Calculated properties

Q: What does r2SCAN+rVV10 give for a surface O atom (bonded to W of the adsorbate; accepting an H bond from O; 1.0 Å above the adsorbate-free surface's top heavy atom) beside the adsorbed product of the step O-H* + WF6 → O-WF5* + HF on hydroxylated m-HfO2(-111) with terminal and bridging OH coverages of 2.3 and 2.3 nm⁻² (surface concentration Γ = 0.76 nm⁻²) (remark: the product may have lower forms)?
A: The surface–adsorbate O–W bond length is 1.70 angstrom and the H···A hydrogen-bond length (accepted from O) is 1.92 angstrom.

Task: estimate the HSE06 result for wurtzite AlN with Cr on 41.7% of the cation sites (stress-free, one quasi-random Al28Cr20N48 cell) (remark: the same calculation in r2SCAN+rVV10 missed its lab check; an electronic state is unsure).
Answer: k_t^2 49.3 %